First-principles data

Crystal & Space group & Case & Functional & Calculated energy gap [eV] \\
\hline
GeSi3 & P3m1 & - & GW (G0W0 from PBE) & 0.8 \\
In2GaSe3 & C2/m & (001) biaxial strain, ε = -1.5% & HSE06@PBE & 1.5 \\